Computed values

Crystal  Symmetry  System  Theory  Remark  Result
beta-silicon nitride  P6_3/m  Rh_Si, charge -1, spin 1, about C1 symmetry, nucleus: Rh with 4 N at 1.91 to 2.05 Å, part of the defect and with the most spin  HSE06  transition-metal guests' couplings missed their lab check; the orbital term is left out, and may be large  smallest-magnitude eigenvalue of the ¹⁰³Rh hyperfine tensor A 12.0 MHz; middle-magnitude eigenvalue of the ¹⁰³Rh hyperfine tensor A 26.8 MHz; largest-magnitude principal value of the ¹⁰³Rh hyperfine tensor 72.4 MHz; core-polarization contribution to the ¹⁰³Rh Fermi-contact hyperfine term 12.3 MHz
interstitial O atom in the vicinity of the a-Al2O3/a-InGaZn4O7 interface  -  0.1 Å from interface 1 in a-Al2O3, bonded to 2 O for q = +2 and to 2 Al + 3 Zn for q = -2  r2SCAN  one site in one model; one charge is only metastable; the glass itself may hold the carrier; not converged with the cell's size; the same calculation in HSE06 missed its lab check  Et − Ev (+2/0), a-InGaZn4O7 -0.21 eV
amorphous In-Ga-Zn-O (In:Ga:Zn = 4:1:1)  -  H on metal at interstitial H (charge -1)  LAK on r²SCAN geometries  such values missed their lab check, which had only other elements; a learned potential made the glass; some sites aren't minima in HSE06; some sites include a lasting rearrangement of the glass; most sites probably have a lower form  average of abs(C_Q) for hydrogen-2 over the 10 sites where it is bound to 1 In and 1 Zn 0.061 MHz
clean Cu(111)  -  surface Cu atom (bonded to 9 Cu, and to N of the adsorbate; 0.1 Å above the adsorbate-free surface's top heavy atom) beside intact adsorbed SiH3(NMe2), adsorbed at an areal density of 1.14/nm²  PBEsol ΔSCF on r²SCAN+rVV10 geometries  its lab check passed, but had no case like this  binding energy of the Cu 2p3/2 photoemission line (zero at the Fermi level, calibrated using one measured line) 932.62 eV; ΔBE(Cu 2p3/2) vs. the substrate peak -0.19 eV
single Br atom on free-standing 1H-WS2 (monolayer), two S vacancies, one per face, at the shortest possible distance  -  at the top of the permeation barrier  r²SCAN+rVV10  bonds of the sheet break open; new bonds form within the sheet; an electronic state is unsure  total magnetic moment 1 Bohr magnetons
Rh  Fm-3m  randomly placed Ge atoms on Rh sites, 12.0 per 100 lattice sites  PBEsol  -  DOS at EF 1.2 states/(eV atom)
hydroxylated α-Al2O3(0001) (15.3 bridging OH nm⁻²)  -  reaction OH* + N2H4 → NHNH2* + H2O (surface group's replacement), calculated in a cell of 1.37 square nanometers  rev-vdW-DF2//r²SCAN+rVV10  not checked against measurements  adsorption energy E_ads of the reactant (negative = exothermic) -0.67 eV; net energy change from isolated reactants to isolated products at the most favorable site examined 0.65 eV
single Co adatom at a close-packed step of Ni(100)  -  -  r²SCAN+rVV10  this method missed its lab check on barriers  upper-terrace diffusion barrier (hopping) 0.746 eV; edge-diffusion activation barrier at the lower step edge (hop mechanism) 0.493 eV; activation energy for hopping down over the step edge, starting at the upper edge 1.209 eV; step-edge (Ehrlich–Schwoebel) barrier for interlayer hopping, descent saddle minus terrace saddle 0.608 eV; exchange barrier for interlayer transport down the step, measured from the upper-edge site 0.884 eV; Ehrlich-Schwoebel (ES) barrier, exchange mechanism, as descent saddle minus terrace saddle 0.283 eV
cubic TiC (titanium carbide)  Fm-3m  vacancy-mediated Cd diffusion, replacing titanium, with a titanium-site vacancy as its partner  r2SCAN  not checked against measurements  impurity–vacancy binding energy (positive if attractive) 2.74 eV
the gas-phase addition VOCl3 + HI → V(OH)Cl3I  -  -  PBE0-D3(BJ)//ωB97X-D3(BJ)  not checked against measurements  enthalpy change from reactants to products at 298 K 59.2 kJ mol⁻¹
the reaction Al(C2H5)3I* → Al(C2H5)2I* + C2H5* on Al/Cu-terminated θ-CuAl2(101)  -  -  harmonic transition-state theory on RPBE//rev-vdW-DF2  a bond is so stretched that an adsorbate may be little more than its pieces; the surface itself rearranges; the barrier may be too low, as DFT didn't follow the whole path  log10 of the reverse rate constant in s⁻¹ at 300 °C, per site at unit coverages -0.2
adsorbate-free MgO(100)  -  recoil ejection of Mg from the surface, recoil of an Mg lying 0.04 Å below the topmost atom (5 Mg-O bonds to the surface) at 25° to the outward normal, random open azimuth, 1.41 nm² supercell at 0 K  PBEsol on r²SCAN geometries  not checked against measurements  rigid dissociation energy for loss of neutral Mg (no atoms relaxed) 10.57 eV
non-crystalline Ga-Zn oxide of metal composition Ga:Zn = 5:1  -  Ga atom (bonded to 4 O at 1.79 to 1.87 Å), quenched sample no. 8, free of defects  r2SCAN  such values missed their lab check; a learned potential made the glass; the sign means little, as η is near 1  C_Q (e²qQ/h) of ⁷¹Ga -15.1 MHz; EFG asymmetry parameter η 0.93
the gas-phase dissociation CrO2(OH)(OiPr) → CrO2(OiPr) + OH  -  -  r²SCAN-D4//ωB97X-D3(BJ)  not checked against measurements; the double hybrid and the other functionals disagree  bond dissociation energy (BDE) at 0 K 3.81 eV
SiH3Cl(ad) → SiH3(ad) + Cl(ad) on RuSi(110) (CsCl prototype, Ru/Si-terminated) with TMM precoverage 2.1 nm⁻²  -  0.97 nm² cell, tmm: trimethylenemethane  harmonic transition-state theory on rev-vdW-DF2  this method missed its lab check on clean surfaces' barriers; it may split as it lands; the barrier may be too high, as the path starts above the reactants' lowest state; the path may rise further; only an estimate, as no saddle converged  log10(k1/s⁻¹), forward step, T = 200 °C 5.4; log10(k1/s⁻¹), forward step, T = 300 °C 6.7; log10(k1/s⁻¹), forward step, T = 400 °C 7.6
scission of the Si-N bond of Si(OH)3-NHSiF3 (a Si3N4 model cluster) by OH⁻ in aqueous solution  -  microsolvated by 3 extra waters, 1 mol/L etchant, associative route  ωB97M-V/C-PCM//B3LYP-D4  this method missed its lab check; the change with temperature is unreliable; ωB97M-V's Si-N barriers are far below those from measured etch rates  log₁₀(k_TST/s⁻¹) per bond (80 °C, [etchant] = 1 M) 4.0